Computed values

wurtzite ZnO(10-10) fluorinated to 11.9 F/nm², surface Zn atom (bonded to 2 O and 2 F, and to O of the adsorbate; 2.6 Å below the adsorbate-free surface's top heavy atom) beside intact adsorbed acetic acid, 0.75 nm⁻² coverage by r2SCAN+rVV10 (remark: the surface is metastable, as it has a lower form) => shortest Zn-O bond distance 1.91 Å, largest bonded Zn–O distance 2.01 Å, shortest Zn-F bond distance 1.99 Å, largest bonded Zn–F distance 2.04 Å, length of the Zn-O bond to the adsorbed species 2.18 Å